Computed values

BaSrMgP2 in Cmc21 by GLLB-SC -> theoretical band-gap energy 2.43 eV
Ba2In in I4/mcm by HSE06 -> theoretical band-gap energy 0.00 eV
InGa5N6 in P31m by HSE12s -> theoretical band-gap energy 2.81 eV
CsRbLi<sub>2</sub>ZrSe<sub>4</sub> in P2, #3 by AK13 (remark: doubtful) -> electron effective mass m* 3.55 m_e
Ba<sub>2</sub>SH<sub>2</sub> in P-3m1, #164 by HSE06 -> cell length a 4.502 Å, lattice parameter c 7.319 Å, ρ 3.991 g/cm³, mean nearest-neighbour distance 2.803 Å
Be<sub>2</sub>Ge<sub>2</sub>PBiAs<sub>2</sub> in C2, #5 by r2SCAN -> electron effective mass m* 0.36 m_e
TiNb2Ru5Al2 in P4/mmm by r2SCAN -> ρ 9.040 g/cm³, mean nearest-neighbour distance 2.629 Å, cell length a 3.090 Å, lattice parameter c 15.26 Å, Nb-site bond length averaged over the 14 nearest neighbours 2.867 Å
Ba<sub>4</sub>BiTe<sub>2</sub>Br in I4/mmm, #139 by PBEsol -> bulk modulus 28 GPa